Computed values

When an O atom (bonded to 2 In and 3 Zn at 2.08 to 2.30 Å) in amorphous ternary oxide containing indium and zinc in a mole ratio of 2 to 1 (defect-free, quenched sample 3) is calculated with HSE06 on r²SCAN geometries (remark: such values missed their lab check; a learned potential made the glass; the sign means little, as η is near 1), the ¹⁷O C_Q is 1.97 MHz. When an O atom (bonded to 4 Zn; 3.67 Å from the defect) at an O vacancy (charge +2; the missing O was bonded to 1 Ga and 2 Zn; nearest metals Zn at 2.4 Å, Ga at 2.4 Å, Zn at 3.0 Å, Zn at 3.2 Å and Zn at 3.5 Å) in amorphous ternary oxide containing gallium and zinc in a mole ratio of 1 to 2 is calculated with LAK on r²SCAN geometries (remark: such values missed their lab check; a learned potential made the glass), the ¹⁷O C_Q is -2.54 MHz.